Calculated properties

| formula | system | functional | remark | core-level Ti 2p3/2 binding energy (from the Fermi level, calibrated to one measured line) [eV] |
|---|---|---|---|---|
| bare TiN(100) | surface Ti atom (bonded to 5 N, and to Cl of the adsorbate; 0.1 Å below the adsorbate-free surface's top heavy atom; one of 2 alike) beside intact adsorbed SiCl2, coverage 0.86 per nm² | PBEsol ΔSCF on r2SCAN+rVV10 geometries | its lab check passed, but had no case like this; its calibration, in a metal, may not carry over | 454.76 |